According to PBEsol + harmonic transition-state theory on rescaled r²SCAN geometries and vibrations, oxygen diffusing interstitially in Pt in Fm-3m, no. 225 (under 1 bar each of H2O and H2, as if the solution stayed dilute and no compound formed) (remark: the same calculation in r2SCAN missed its lab check on diffusivities; run without spin, though r2SCAN would give the crystal moments) has a log₁₀ of the permeability Φ (atoms m⁻¹ s⁻¹) at 100 °C of -56.0, a log₁₀ of the permeability Φ (atoms m⁻¹ s⁻¹) at 400 °C of -21.7 and a log₁₀ of the permeability Φ (atoms m⁻¹ s⁻¹) at 800 °C of -5.7.

At the r²SCAN-D4//ωB97X-D3(BJ) level, the gas-phase dissociative ionization e⁻ + SiF2(NEtMe) → SiF(NEtMe)⁺ + F + 2 e⁻ (remark: not checked against measurements) shows a thermodynamic threshold energy at 0 K of 13.23 eV.

According to PBE0-D3(BJ)//ωB97X-D3(BJ), the gas-phase dissociative electron attachment e⁻ + BCl(NEt2) → BCl + NEt2⁻ (remark: not checked against measurements) has a thermodynamic threshold energy at 0 K of 3.27 eV.

At the HSE06-D3(BJ)//r²SCAN+rVV10 level, the reaction O-SnMe(NMe2)2* + H2O → O-SnMe(NMe2)(OH)* + HNMe2 (co-reactant's ligand exchange; following O-H* + SnMe(NMe2)3 → O-SnMe(NMe2)2* + HNMe2; the grafted Sn is bonded to two O of the surface) on amorphous InGaZnO4 with 6.9 OH per nm² (1.16 nm² cell) (remark: not checked against measurements; one patch of a glass that a learned potential made) shows an adsorption energy before reaction, E(adsorbed) − E(separated) of -0.91 eV, a ΔE_rxn from the separated reactants to the separated products of -0.25 eV, a reaction energy for the lowest-energy site found, between separated reactants and separated products of -0.31 eV, an E_rxn with the gaseous product still adsorbed, relative to the separated reactants of -0.75 eV and a desorption energy of the gaseous product of 0.50 eV.

At the PBE0-D3(BJ)//ωB97X-D3(BJ) level, the gas-phase dissociative electron attachment e⁻ + SiHF2Br → SiHFBr + F⁻ (remark: not checked against measurements) shows a thermodynamic threshold energy at 0 K of 3.26 eV.

At the HISS level, an oxygen monovacancy in HfO2 in Pca21, no. 29 (on the O site with 4 Hf neighbours at a mean 2.18 Å, net spin 0 μB at charge +2 and 1 μB at charge +1, in a metastable form at charge +1) (remark: such values missed their lab check) shows a Franck–Condon relaxation energy in charge state +2 after a vertical transition from charge state +1 of 1.50 eV, a S (q = +2, from the q = +1 geometry) of 67, an energy of the effective phonon mode at charge +2, 1D configuration coordinate for the +2/+1 transition of 19 meV, a Franck–Condon relaxation energy in charge state +1 after a vertical transition from charge state +2 of 1.59 eV, a S (q = +1, from the q = +2 geometry) of 63 and an energy of the effective phonon mode at charge +1, 1D configuration coordinate for the +2/+1 transition of 22 meV.

According to harmonic transition-state theory on RPBE//rev-vdW-DF2, the reaction RhCp(CO)2* → Rh(cyclo[CCHCHCHCH])(CO)2* + H* on Rh(111) precovered with 5.7 CO per nm² (1.57 nm² cell) (remark: the barrier may be too high, as the path starts above the reactants' lowest state) has a lg(k_fwd/s⁻¹) at 200 °C of -0.5, a lg(k_fwd/s⁻¹) at 300 °C of 1.8, a lg(k_fwd/s⁻¹) at 400 °C of 3.4, a log10 of the backward rate constant in site⁻¹ s⁻¹ at 300 °C and unit coverages of 4.0 and a log₁₀ of the reaction probability per gas-surface collision at 300 °C, without blocking by the layer of -7.8.

According to HSE06-D3(BJ)//r²SCAN+rVV10, the reaction NH2* + AcOH → OAc* + NH3 (AcOH = acetic acid) on AlN(0001), with NH2 on three in four of the top Al atoms and NH3 on the rest (1.00 nm² cell) (remark: r2SCAN+rVV10 missed its lab check on barriers; a lower path may exist; the polar slab has an unscreened field) has an energy barrier with respect to the adsorbed state of 2.85 eV, a ΔETS (vs. separated reactants) of 2.27 eV and a largest barrier from any local minimum along the path of 2.97 eV.

According to r²SCAN+rVV10, Hf0.5Zr0.5O2:Sc (6.25 cat%) in the monoclinic P21/c phase with compensating V_O on 1.56% of sites (clamped to the polar phase's (111) plane at 0% biaxial strain, in its own lowest orientation, one quasi-random Hf15Zr15Sc2O63 cell) (remark: not checked against measurements; the monoclinic phase is strongly distorted) has a ΔE relative to the polar Pca2_1 film of 43.3 meV per formula unit.

According to r²SCAN ΔSCF on r²SCAN+rVV10 geometries, a C atom (in C9H9O3Ru; bonded to 2 H, C and Ru; C-C 1.42 Å, C-Ru 2.25 Å) of the adsorbed product of the step Ru(dmbd)(CO)3 → C9H9O3Ru* + H* (Ru(dmbd)(CO)3 dissociates at a C-H bond of one of the diene's methyls; dmbd = 2,3-dimethylbutadiene) on Ru(0001), with a quarter layer of O in hcp hollows (2×2) (coverage 0.99 per nm²) (remark: its lab check passed, but had no case like this; the product may have lower forms) has a binding energy of the C 1s photoemission line (zero at the Fermi level, calibrated using one measured line) of 284.34 eV.

According to r2SCAN, tetragonal (P42/nmc) HfO2 with Y on 6.25% of the cation sites and compensating vacancies on 1.56% of the O sites (stress-free, one quasi-random Hf30Y2O63 cell) (remark: the tetragonal cell has distorted in this method) has a shortest cell edge in the pseudocubic setting of 5.093 Å, an intermediate pseudocubic lattice parameter of 5.101 Å and a long-axis lattice parameter of the pseudocubic cell of 5.177 Å.

According to HSE06 on r²SCAN+rVV10 geometries, a 5-layer stack of WSe2 in AbA BcB CaC BcB CbC stacking (sites lettered from the bottom, anions in capitals) (remark: not checked against measurements) has a theoretical bandgap of 1.6 eV.